Computed values

Q: What does HSE06 give for Al₈MoPt₄TaTi₂ [Fmm2] (remark: doubtful: it includes the strain energy of another functional's geometry)?
A: The energy relative to the composition-weighted average of TiMoPt₂Al₄ and TiTaPt₂Al₄ in their Pmm2 forms is -2.411 meV atom⁻¹.